Calculated properties

When full-Heusler ScPd2Sn is calculated with phonons alone in r²SCAN, at 300 K, the electron mean free path λ (300 K) is 3.8 nm.

We ran phonons alone in PBEsol, at 300 K on fluorite-type NiSi2 and found that its electron mean free path λ (300 K) is 13.6 nm.